DFT results

DFT (LDA) predicts that Na₃As (space group P6₃/mmc, No. 194) has a theoretical band gap of 0.18 eV.
DFT-PBEsol predicts that Cd₃S₂Te (space group C2/m, No. 12) (sheared by +2.25% between the [010] and [100] axes) has a theoretical band gap of 0.00 eV.
DFT (r2SCAN) predicts that AlHf₂NbO₈ (space group Cmm2, No. 35) (fixed VHf₂NbO₈ cell) has a theoretical band gap of 2.94 eV.
When unstrained PbSe (Fm-3m) is measured, the band gap is 0.27 eV (approximate). HSE06@PBE predicts that PbSe (space group Cmcm) (on the lattice of PbS) has a theoretical band gap of 0.87 eV.